Calculated properties

| Formula | Symmetry | Case | Method | E_ads(Cl) from r2SCAN [eV] |
|---|---|---|---|---|
| tetragonal UCo₂Ge₂ (uranium cobalt germanide) | #139 | (103)-oriented surface | r2SCAN meta-GGA | -1.401 |
| GdCo12B6 | R-3m | (0001) surface, slab: large | r2SCAN meta-GGA | -2.039 |
| NiIrO4 | Cmmm | (010) surface | r2SCAN meta-GGA | 0.71 |
| orthorhombic Mn-Co-Al compound MnCoAl₅ (010) surface | #63 | slab: large | r2SCAN meta-GGA | -2.25 |
| tetragonal Zr-Ti-Ga compound ZrTi₂Ga₄ (101) surface | #139 | - | r2SCAN meta-GGA | -1.717 |
| monoclinic BiIrO₄ (bismuth iridium oxide) | #15 | (100)-oriented surface | r2SCAN meta-GGA | -0.02 |